Simulation summary

crystal  case  theory  remark  ¹⁷O a<sub>iso</sub> [MHz]  ¹⁷O hyperfine tensor eigenvalue closest to zero [MHz]  principal value of A(¹⁷O) with the second-largest magnitude [MHz]  ¹⁷O hyperfine coupling A<sub>zz</sub> (largest-magnitude principal value) [MHz]
amorphous In-Ga oxide (In:Ga = 1:5)  O atom (neighbours Ga at 1.89 Å (which has 4 O), In at 2.20 Å (5 O), In at 2.27 Å (6 O), In at 2.34 Å (6 O); 3.32 Å from the defect) at an O vacancy holding one H (charge 0; as H on metal; the missing O was bonded to 1 In and 2 Ga; nearest metals Ga at 1.9 Å, In at 2.1 Å, Ga at 2.1 Å, Ga at 3.1 Å and Ga at 3.6 Å)  r²SCAN  not checked against measurements; a learned potential made the glass; this form is never the stable one in HSE06  -58.4  -49.5  -49.6  -76.2